Computed values

Crystal & Case & Functional & Remark & Result \\
\hline
gas-phase ion-pair formation e⁻ + ZnEt(NMe2) → Zn(NMe2)⁻ + C2H5⁺ + e⁻ & - & CCSD(T)//ωB97X-D3(BJ) & not checked against measurements & E_th (thermochemical, 0 K) 9.78 eV \\
amorphous In-Ga oxide (In:Ga = 3:1) & O atom (bonded to 3 In; to 4 In without the defect; 3.50 Å from the defect) at an O vacancy (charge +2; the missing O was bonded to 2 In and 1 Ga; nearest metals In at 2.4 Å, In at 2.5 Å, Ga at 3.0 Å, In at 3.2 Å and Ga at 3.4 Å) & DFT (r2SCAN) & not checked against measurements; a learned potential made the glass; without the cell's charged background, about 0.2 eV higher per unit of positive charge; with the core hole its sign may differ & O 1s XPS binding energy shift (initial-state approximation) referenced to the mean of all O sites in the defect-free film -0.09 eV; initial-state ΔBE(O 1s) vs. the same atom without the defect 0.12 eV \\
amorphous ternary oxide containing indium and zinc in a mole ratio of 1 to 5 & Zn atom (bonded to 4 O; 3.95 Å from the defect) at an O vacancy holding one H (charge +1; as H on metal; the missing O was bonded to 4 Zn; nearest metals Zn at 2.0 Å, Zn at 2.1 Å, Zn at 2.2 Å, Zn at 2.6 Å and Zn at 3.6 Å) & DFT (r2SCAN) & not checked against measurements; a learned potential made the glass; includes a lasting rearrangement of the glass; without the cell's charged background, about 0.2 eV higher per unit of positive charge; with the core hole its sign may differ & Zn 1s XPS binding energy shift (initial-state approximation) referenced to the mean of all Zn sites in the defect-free film -0.22 eV; initial-state ΔBE(Zn 1s) vs. the same atom without the defect 0.37 eV \\
Y-doped tetragonal (P42/nmc) HfO2 with Y on 6.25% of cation sites and compensating vacancies on 1.56% of O sites & clamped to the polar phase's (001) plane at -2% biaxial strain, in its own lowest orientation, one quasi-random Hf30Y2O63 cell & DFT (LDA) & the same calculation in r2SCAN+rVV10 missed its lab check & direction-averaged clamped-strain static permittivity 34.8; static permittivity normal to the film at fixed strain, with its fourfold axis in the film's plane 41.0; minimum principal value of the static relative permittivity tensor at fixed strain 21.6; intermediate principal component of the static permittivity tensor (clamped) 37.3; highest principal static relative permittivity at constant strain 45.6 \\